We ran r2SCAN+rVV10 on a 4-atom Ni cluster on TiN(111), with a full layer of NH in the places of the next N (lowest form found, unreacted with the surface) (remark: this method missed its lab check; rests on an intact structure that is metastable against reacting with the surface; an idealized termination) and found that its energy required to break up into separate 2- and 2-atom clusters on the surface is 2.87 eV.